compound & symmetry & system & theory & remark & result \\
\hline
Rh (metallic rhodium) & - & (001) thin film, thickness: approx. 12 Å & PBE+SOC & - & density of states within about 0.2 eV of the Fermi level 1.533 states/eV per atom \\
AlBNSb & #187 & - & vdW-DF-cx & doubtful & density of states within about 0.4 eV of the Fermi level 0.096 states/eV per atom \\